DFT results

[r²SCAN] BaZnO2 (I-42d): electronic permittivity by r2SCAN = 4.17
[r²SCAN] Ca2CuZn2As3 (#194): electronic permittivity by r2SCAN = 11.54
[r²SCAN] AuBrF (#72): electronic permittivity by r2SCAN = 6.63
[r²SCAN] RbAlMo2O8 (P-3m1): electronic permittivity by r2SCAN = 2.87
[r²SCAN] orthorhombic perovskite NaMgH3: electronic permittivity by r2SCAN = 3.34
[r²SCAN] α-CsCl (#221): electronic permittivity by r2SCAN = 2.77; vs measured: electronic permittivity = 2.6 (square of refractive index)
[r²SCAN] ScAl(BO3)2 (#148): electronic permittivity by r2SCAN = 3.37
[r²SCAN] CsPbBiBr6 (#149): electronic permittivity by r2SCAN = 3.50
[r²SCAN] HgBr2 (Pnma): electronic permittivity by r2SCAN = 4.28
[r²SCAN] Cs3Bi2Cl9 (#164): electronic permittivity by r2SCAN = 3.31
[r²SCAN] Ga(SO4)F (Cm): electronic permittivity by r2SCAN = 2.49
[r²SCAN] Li2BeF4 (Fd-3m): electronic permittivity by r2SCAN = 2.01
[r²SCAN] Ba3HgCd5P6 (#157): electronic permittivity by r2SCAN = 11.02
[r²SCAN] Sr2As2O2Se3 (#5): electronic permittivity by r2SCAN = 7.00
[r²SCAN] Hg4CdS5 (C2): electronic permittivity by r2SCAN = 6.58
[r²SCAN] K3Sc2GaO6 (#12): electronic permittivity by r2SCAN = 3.60
[r²SCAN] Sr2SiP4 (#122): electronic permittivity by r2SCAN = 8.77
[r²SCAN] Li5AuO4 (#70): electronic permittivity by r2SCAN = 3.58
[r²SCAN] ordered BSe0.2S0.8 (#166): electronic permittivity by r2SCAN = 5.74
[r²SCAN] RbPF6 (#148): electronic permittivity by r2SCAN = 1.93
[r²SCAN] Na3ZnO(PO4) (#33): electronic permittivity by r2SCAN = 2.50
[r²SCAN] LiScZrO4 (#26): electronic permittivity by r2SCAN = 3.99
[r²SCAN] Li4Cu2Se3 (#119): electronic permittivity by r2SCAN = 5.95
[r²SCAN] Pb2InNbO6 (R3): electronic permittivity by r2SCAN = 5.80
[r²SCAN] KSrCeBiO6 (#216): electronic permittivity by r2SCAN = 4.77
[r²SCAN] KSb2F11 (P-1): electronic permittivity by r2SCAN = 2.06
[r²SCAN] Li2SrTe2 (#164): electronic permittivity by r2SCAN = 4.99
[r²SCAN] LuBiF6 (P21/m): electronic permittivity by r2SCAN = 2.96
[r²SCAN] LiAlO2 (#186): electronic permittivity by r2SCAN = 2.89
[r²SCAN] Na3LuO3 (#194): electronic permittivity by r2SCAN = 3.29
[r²SCAN] BeP2O6 (#122): electronic permittivity by r2SCAN = 2.37
[r²SCAN] Ag3BiS3 (#2): electronic permittivity by r2SCAN = 10.18